| Compound | Symmetry | Case | Method | Anisotropic Migdal–Eliashberg critical temperature T$_{c}$ (r²SCAN, SOC-corrected where applicable) [K] |
|---|---|---|---|---|
| hexagonal BaBe$_{4}$Mg | P6/mmm | spin-orbit: if heavy | anisotropic Eliashberg theory in r2SCAN | 2.2 |
| trigonal AsP$_{2}$Ru$_{3}$Ti$_{3}$ | P3 | spin-orbit: if heavy | anisotropic Eliashberg theory in r2SCAN | 24.1 |
| orthorhombic MoSi$_{3}$Tc$_{4}$ | Cmcm | - | anisotropic Eliashberg theory in r2SCAN | 2.5 |
| cubic Co$_{7}$NiSi$_{16}$ | Fm$\bar{3}$m | - | anisotropic Eliashberg theory in r2SCAN | 0.1 |
| Ti3ON | Imm2 | spin-orbit: if heavy | anisotropic Eliashberg theory in r2SCAN | 6.7 |
| orthorhombic Ru$_{5}$Si$_{3}$ | Pbam | spin-orbit: if heavy | anisotropic Eliashberg theory in r2SCAN | 5.1 |
| orthorhombic GaPY$_{2}$ | Cmcm | - | anisotropic Eliashberg theory in r2SCAN | 0.0 |
| trigonal Nb$_{2}$Ti | P$\bar{3}$m1 | - | anisotropic Eliashberg theory in r2SCAN | 11.6 |
| tetragonal C$_{4}$Sc$_{2}$Zr | P4/mmm | spin-orbit: if heavy | anisotropic Eliashberg theory in r2SCAN | 1.0 |
| tetragonal LiNbPdTi | P4/nmm | spin-orbit: if heavy | anisotropic Eliashberg theory in r2SCAN | 2.6 |
| monoclinic C$_{3}$Tc$_{2}$Zr$_{2}$ | C2/m | spin-orbit: if heavy | anisotropic Eliashberg theory in r2SCAN | 0.0 |
| rhombohedral N$_{4}$NbTi$_{3}$ | R3m | - | anisotropic Eliashberg theory in r2SCAN | 3.6 |
| Ni2CdIn | Fm-3m | spin-orbit: if heavy | anisotropic Eliashberg theory in r2SCAN | 0.0 |
| orthorhombic C$_{3}$Nb$_{2}$Ti | Immm | spin-orbit: if heavy | anisotropic Eliashberg theory in r2SCAN | 7.6 |
| trigonal BCuSe$_{2}$Ti$_{2}$ | P3m1 | spin-orbit: if heavy | anisotropic Eliashberg theory in r2SCAN | 0.0 |
| tetragonal strontium digermanide (SrGe$_{2}$) | I4$_{1}$/amd | spin-orbit: if heavy | anisotropic Eliashberg theory in r2SCAN | 6.8 |
| Ti7N8 | Fm-3m | spin-orbit: if heavy | anisotropic Eliashberg theory in r2SCAN | 5.0 |
| rhombohedral AlN$_{5}$Ti$_{4}$ | R$\bar{3}$m | spin-orbit: if heavy | anisotropic Eliashberg theory in r2SCAN | 9.0 |
| orthorhombic niobium digermanide (NbGe$_{2}$) | Pnma | - | anisotropic Eliashberg theory in r2SCAN | 3.9 |
| AlSi2 | I41/amd | spin-orbit: if heavy | anisotropic Eliashberg theory in r2SCAN | 0.6 |
| rhombohedral C$_{2}$Mo$_{2}$Nb | R$\bar{3}$m | spin-orbit: if heavy | anisotropic Eliashberg theory in r2SCAN | 9.1 |
| tetragonal C$_{2}$TiV | I4$_{1}$/amd | spin-orbit: if heavy | anisotropic Eliashberg theory in r2SCAN | 4.1 |
| CsCl-type BePd | - | spin-orbit: if heavy | anisotropic Eliashberg theory in r2SCAN | 1.0 |
| LiMg5B10C2 | Amm2 | spin-orbit: if heavy | anisotropic Eliashberg theory in r2SCAN | 8.0 |
| tetragonal Al$_{2}$Zr$_{3}$ | P4$_{2}$/mnm | spin-orbit: if heavy | anisotropic Eliashberg theory in r2SCAN | 9.3 |
| hexagonal CNb$_{2}$Si | P6$_{3}$/mmc | spin-orbit: if heavy | anisotropic Eliashberg theory in r2SCAN | 0.3 |
| monoclinic C$_{3}$TiV$_{2}$ | C2/m | spin-orbit: if heavy | anisotropic Eliashberg theory in r2SCAN | 10.1 |
| orthorhombic BLa | Cmcm | spin-orbit: if heavy | anisotropic Eliashberg theory in r2SCAN | 2.3 |
| tetragonal Mo$_{7}$V | P4/mmm | - | anisotropic Eliashberg theory in r2SCAN | 0.1 |
| cubic AlNSc$_{3}$ | Pm$\bar{3}$m | - | anisotropic Eliashberg theory in r2SCAN | 0.0 |
| ReB2-type ruthenium diboride | - | spin-orbit: if heavy | anisotropic Eliashberg theory in r2SCAN | 7.8 |
| Zr2Nb2Zn | P4/mmm | - | anisotropic Eliashberg theory in r2SCAN | 6.6 |